trigonal Ca2Mg4As3P (P3m1) by r2SCAN+rVV10 → formation energy per atom -1.1 eV atom⁻¹
cubic HfCo4Sn (F-43m) by r²SCAN → formation energy per atom -0.2 eV atom⁻¹
tetragonal LuMnAl (P4122) by r²SCAN → formation energy per atom -0.4 eV atom⁻¹
monoclinic Ag2Cr3NbS8 (C2) by r²SCAN → formation energy per atom -0.9 eV atom⁻¹